Simulation summary

We ran r²SCAN+rVV10 on K<sub>2</sub>MgPa<sub>2</sub>Se<sub>6</sub> in C2/m, no. 12 and found that its mean atomic volume is 31.0 Å³/atom.